compound	case	functional	remark	result
amorphous InGaZnO4 of low density (4.75 g/cm³)	O atom (bonded to 3 In and 1 Zn; to 2 In and 1 Zn without the defect; 3.09 Å from the defect) at interstitial H (charge -1; as H on metal; nearest metals In at 1.8 Å, Ga at 2.8 Å, In at 3.1 Å, In at 3.1 Å and Zn at 3.2 Å)	r2SCAN	such values missed their lab check; a learned potential made the glass; usually not the lowest form at this charge	quadrupole coupling C_Q of ¹⁷O 2.39 MHz; field-gradient asymmetry η 0.82
amorphous SiO2 surface bearing 4.1 OH groups per nm²	(diisopropylamino)silane adsorbed, A = 1.45 nm² per cell	rev-vdW-DF2//r2SCAN+rVV10	not checked against measurements; one patch of a glass that a learned potential made; the reference surface relaxed to a lower form; the slab has a lower form	molecular adsorption energy (negative if bound) -1.06 eV